{"formula": "amorphous In-Ga mixed oxide with a molar In-to-Ga ratio of 1:1", "case": "In atom (bonded to 5 O; 3.98 Å from the defect) at an O vacancy with one H 3.7 Å away (charge -1; as H on metal; the missing O was bonded to 1 In and 2 Ga; the metals nearest to the vacant site are In at 1.5 Å, In at 2.0 Å, In at 2.4 Å, In at 3.3 Å and Ga at 3.3 Å)", "xc": "HSE06 on r2SCAN geometries", "remark": "such values missed their lab check, which had only other elements; a learned potential made the glass; it may ionize in a larger cell; metals trap two of the electrons, and in HSE06 such forms are almost never as stable as charge +1", "C_Q(¹¹⁵In) [MHz]": -216}
{"formula": "gaseous Pt(CO)2(NCMe)", "case": "name: (acetonitrile)dicarbonylplatinum", "xc": "ωB97M-V//ωB97X-D3(BJ)", "remark": "not checked against measurements", "IE_v [eV]": 8.85, "adiabatic ionization energy (rearranged cation) [eV]": 7.17, "VEA [eV]": 0.11, "VDE (anion optimizes to a loose complex of fragments) [eV]": 1.38}
{"formula": "gaseous Ga(Me-amd)2", "case": "name: bis(N,N'-dimethylacetamidinato)gallium", "xc": "ωB97M-V//ωB97X-D3(BJ)", "remark": "not checked against measurements", "adiabatic IE [eV]": 4.13}
{"formula": "CH2(ad) on a Rh(111) slab preloaded with 1.9 C5H4Et groups per nm²", "case": "supercell area of 1.57 nm²", "xc": "r2SCAN+rVV10//rev-vdW-DF2", "remark": "the same calculation in rev-vdW-DF2 missed its lab check on clean surfaces; the slab's lower magnetic state isn't used", "formation energy referenced to gas-phase CH4 and H2 [eV]": 0.86}
{"formula": "α-Al2O3", "sg": "R-3c", "case": "hafnium–magnesium complex (Hf(Al)–Mg(Al)), energetically preferred configuration in each charge state", "xc": "DFT-r2SCAN", "remark": "not checked against measurements", "relaxation volume for q = -1, E_F at the VBM [Å^3]": 16.0, "relaxation volume at charge -1, Fermi level at the bottom of the conduction band [Å^3]": 8.0}
{"formula": "monoclinic HfO2", "case": "arsenic-for-oxygen substitution, O site with CN = 3, charge q = +1, As off-site after optimization, akin to a close interstitial–vacancy pair, carrier scattering excluded, defect conc. 1E20/cm³", "xc": "r2SCAN + T-matrix and Boltzmann transport", "remark": "this method missed its lab check on dopants that give free carriers; the defect's scattering is probably a little low; the host's anharmonic force constants fit less well than usual", "mean phonon scattering rate at 1.5 THz due solely to defect-induced IFC changes [ns⁻¹]": 15, "mean phonon scattering rate at 2 THz due solely to defect-induced IFC changes [ns⁻¹]": 61, "mean phonon scattering rate at 3 THz due solely to defect-induced IFC changes [ns⁻¹]": 83, "mean phonon scattering rate at 4 THz due solely to defect-induced IFC changes [ns⁻¹]": 93, "mean phonon scattering rate at 6 THz due solely to defect-induced IFC changes [ns⁻¹]": 140, "mean phonon scattering rate at 8 THz due solely to defect-induced IFC changes [ns⁻¹]": 130}
{"formula": "TaN", "sg": "P-6m2", "case": "diffusion of interstitial sulfur, in its stable configuration S displaces N and occupies its site, at the highest-energy transition state for 3D diffusion, S coordinated by 3 Ta and 6 N", "xc": "DFT-r2SCAN", "nearest S–Ta separation [Å]": 2.08, "nearest S–N separation [Å]": 2.42, "distance from S to the nearest ideal Ta lattice site [Å]": 1.70, "jump length λ of the sulfur atom [Å]": 2.21}
{"formula": "Si on Ga's site with added H near the interface of SiO2 on the polar faces of GaN", "case": "3.3 Å from the SiO2/Ga-face GaN(0001) interface (interface 1), on the GaN side", "xc": "HISS", "remark": "one site in one model; shallow levels aren't counted; its depth differs with its charge", "stable defect charge at E_F − E_V = 0, with E_V that of GaN [e]": 2, "favored charge state under n-type-limit conditions, E_F = E_C of GaN [e]": 0.00}